Computed values

Na3ICl2 (space group C2/c) by GGA-PBEsol → mean distance from Cl to its 6 nearest neighbours 2.889 Å, mean distance from I to its 6 nearest neighbours 3.083 Å